Simulation summary

With DFT (r2SCAN), we obtain for Fe2Pt [C2/m] (remark: doubtful: the cells may differ in a second way, such as a distortion that only some of them made, so their differences needn't come from the stated change) a density of states within about 0.2 eV of the Fermi level of 0.653 states/eV per atom and a spin polarisation near the Fermi level of -58.14 %.
Calculations on Sr2HfTiO6 [I4/m] (sheared by +4.5% between the [001] and [110] axes) with hybrid DFT (HSE06) yield a mean distance to the nearest neighbour of 2.097 Å, a shortest distance from Sr to its first shell of neighbours of 2.598 Å and a longest distance from Sr to its first shell of neighbours of 3.185 Å.
Calculations on Ca2Co3P [R-3m] with DFT (LDA) yield a magnetic moment of 0.1 μB/atom.
Calculations on C6H5NO2 [P-1] with r2SCAN+D3(BJ) yield a calculated smallest direct gap of 3.584 eV.